{"formula": "(0001) hexagonal ZnS surface", "sg": "P63mc", "case": "outermost Zn atom on one face of a stepped 18.8 Å wurtzite slab, 7.62 Å × 7.62 Å cell, γ = 60°", "xc": "r²SCAN", "remark": "may depend on the slab's thickness", "Bader charge (lower of 2 distinct values) [e]": 0.89, "Bader charge (higher of 2 distinct values) [e]": 0.94, "distance from zinc to the closest sulfur atom (lesser of 2 distinct values) [Å]": 2.225, "minimum Zn–S separation (largest of its 2 different values) [Å]": 2.273}
{"formula": "(10-11) rhombohedral Al2O3 surface", "sg": "R-3c", "case": "corundum-type structure, 15.7 Å slab, with a stepped cut in a cell of 5.13 × 8.46 Å at 95°, for the Al atom 0.63 Å below the outermost atom", "xc": "r²SCAN", "QTAIM atomic charge [e]": 2.48, "minimum Al-O distance [Å]": 1.702}